Q: What does OFR2 give for A15 AuNb3?
A: The density of states N(E) averaged over approximately EF ± 0.4 eV is 1.171 states/eV per atom.

Task: estimate the r2SCAN+rVV10 result for Fe incorporated on the Nb sublattice in A15 InNb3 (sublattice concentration 1/24).
Answer: density of states N(E) averaged over approximately EF ± 0.4 eV 1.094 states/eV per atom, spin polarization near EF -4.97 % and maximum atom-resolved spin moment 2.906 μ_B

Q: What does PBEsol give for Ti incorporated on the Nb sublattice in Nb2C (P-3m1) (sublattice concentration 1/18)?
A: The density of states N(E) averaged over approximately EF ± 0.4 eV is 0.539 states/eV per atom.

Task: estimate the SOGGA result for NiSe2 (I4_1/amd).
Answer: density of states N(E) averaged over approximately EF ± 0.4 eV 0.534 states/eV per atom

Q: What does r²SCAN give for L12 Ni3Sn (Pm-3m)?
A: The density of states N(E) averaged over approximately EF ± 0.4 eV is 0.782 states/eV per atom, the G_Hill is 87.34 GPa, the aggregate Young's modulus Y (VRH) is 226.6 GPa, the C11 is 270.2 GPa, the C12 is 144.3 GPa and the C44 is 108.7 GPa.

Q: What does vdW-DF2 give for VWMoSe6 (Cm)?
A: The density of states N(E) averaged over approximately EF ± 0.4 eV is 0.316 states/eV per atom, the spin polarization near EF is -13.11 % and the maximum atom-resolved spin moment is 0.570 μ_B.

Task: estimate the MS-B86bl result for InAgAs2 (P-1).
Answer: density of states N(E) averaged over approximately EF ± 0.4 eV 0.289 states/eV per atom

Task: estimate the v2-sregTM result for Sr3Pd7Al2 (C2/m).
Answer: density of states N(E) averaged over approximately EF ± 0.4 eV 0.389 states/eV per atom

Task: estimate the MN12-L result for a neutral Sr-site vacancy (site 2 of 2) in Al2TiSr3O9 (P-3m1) (cell size N_atoms = 45).
Answer: density of states N(E) averaged over approximately EF ± 0.4 eV 0.588 states/eV per atom

Task: estimate the r²SCAN result for W substituting for Nb in TiNbCo4Ag2 (P-4m2) (1 in 4) (remark: doubtful).
Answer: density of states N(E) averaged over approximately EF ± 0.4 eV 0.690 states/eV per atom, spin polarization near EF -15.99 %, total spin magnetic moment of the cell 4.167 μ_B and maximum atom-resolved spin moment 1.415 μ_B

Task: estimate the r²SCAN result for neutral antisite Mo on the vanadium sublattice in Mo4VGe3 (C2/c) (cell size N_atoms = 32).
Answer: density of states N(E) averaged over approximately EF ± 0.4 eV 0.577 states/eV per atom

Task: estimate the r²SCAN result for MnAgIn2Se4 (I-42m).
Answer: density of states N(E) averaged over approximately EF ± 0.4 eV 0.300 states/eV per atom, spin polarization near EF -43.18 % and maximum atom-resolved spin moment 4.189 μ_B